Task: estimate the r²SCAN+rVV10 and r²SCAN result for MgCdGe$_{2}$As$_{4}$ (I$\bar{4}$).
Answer: largest shear thickness coupling k2 0.2 %, largest clamped film e31f 0.11 C/m² and largest harvesting figure 0.1 GPa

Q: What does r²SCAN+U and HSE06 give for GeV$_{3}$O$_{9}$ (Cc)?
A: The largest shear thickness coupling k2 is 0.3 %, the largest clamped film e31f is 0.11 C/m² and the largest harvesting figure is 0.14 GPa.

Task: estimate the r²SCAN+rVV10 and r²SCAN result for Cd(OH)Cl (P6$_{3}$mc).
Answer: largest shear thickness coupling k2 14.5 %, largest clamped film e31f 0.71 C/m² and largest harvesting figure 7.1 GPa

Q: What does DFT-r2SCAN give for Sr4Sb6O19 (I23)?
A: The largest shear thickness coupling k2 is 2.7 %, the largest clamped film e31f is 0.44 C/m² and the largest harvesting figure is 2.0 GPa.

Q: What does r²SCAN+U and HSE06 give for MnSc2TiO6 (R3)?
A: The largest shear thickness coupling k2 is 3.5 %, the largest clamped film e31f is 0.67 C/m² and the largest harvesting figure is 2.4 GPa.

Task: estimate the r²SCAN+rVV10 and r²SCAN result for W3MoSe4S4 (P-6m2).
Answer: largest shear thickness coupling k2 0.0 %, largest clamped film e31f 0.05 C/m² and largest harvesting figure 0.02 GPa

Task: estimate the r²SCAN+U and HSE06 result for CaFe$_{2}$Si$_{4}$O$_{12}$ (C2).
Answer: largest shear thickness coupling k2 6.5 %, largest clamped film e31f 0.59 C/m² and largest harvesting figure 3.9 GPa

Task: estimate the r²SCAN+rVV10 and r²SCAN result for ZnIn$_{2}$Te$_{2}$Se$_{2}$ (P1).
Answer: largest shear thickness coupling k2 1.5 %, largest clamped film e31f 0.19 C/m² and largest harvesting figure 0.36 GPa

Q: What does DFT-r2SCAN give for Ca$_{2}$Si$_{5}$N$_{8}$ (Cc)?
A: The largest shear thickness coupling k2 is 0.1 %, the largest clamped film e31f is 0.16 C/m² and the largest harvesting figure is 0.3 GPa.

Task: estimate the DFT-r2SCAN result for Cd4Be3Si3O12Se (P-43n).
Answer: largest shear thickness coupling k2 1.1 %, largest clamped film e31f 0.22 C/m² and largest harvesting figure 0.72 GPa

Task: estimate the DFT-r2SCAN result for Zn$_{3}$Al$_{2}$Se$_{6}$ (R3).
Answer: largest shear thickness coupling k2 0.3 %, largest clamped film e31f 0.10 C/m² and largest harvesting figure 0.13 GPa

Task: estimate the DFT-r2SCAN result for Nb12MoO33 (P1).
Answer: largest shear thickness coupling k2 0.0 %, largest clamped film e31f 0.17 C/m² and largest harvesting figure 0.07 GPa

Q: What does DFT-r2SCAN give for AgTaP2O6(P2O7) (P212121)?
A: The largest shear thickness coupling k2 is 0.8 %, the largest clamped film e31f is 0.15 C/m² and the largest harvesting figure is 0.31 GPa.

Q: What does DFT-r2SCAN give for Mg$_{2}$B$_{24}$C (P$\bar{4}$n2)?
A: The largest shear thickness coupling k2 is 2.2 %, the largest clamped film e31f is 0.64 C/m² and the largest harvesting figure is 4.6 GPa.

Q: What does r²SCAN+rVV10 and HSE06 give for ZnMnAl$_{4}$Se$_{8}$ (P$\bar{4}$)?
A: The largest shear thickness coupling k2 is 0.6 %, the largest clamped film e31f is 0.14 C/m² and the largest harvesting figure is 0.26 GPa.

Q: What does r²SCAN and HSE06 give for Ca$_{3}$Fe$_{2}$N$_{4}$ (Imm2)?
A: The largest shear thickness coupling k2 is 8.3 %, the largest clamped film e31f is 1.29 C/m² and the largest harvesting figure is 13.7 GPa.